Task: estimate the PET-MAD-S 1.6 (machine-learned potential) result for the cryolite-type Na$_{3}$ScF$_{6}$ (0 0 1) surface (4.1 Å thick layer).
Answer: surface energy 0.58 J/m²